HSE03 gives Mg4CuGa (I422) (-3% biaxial strain in the (100) plane) an average volume per atom of 19 A^3/atom.

PET-OMAD-S (machine-learned potential) predicts that Zr5AlC2 (#187) has an average volume per atom of 18 A^3/atom.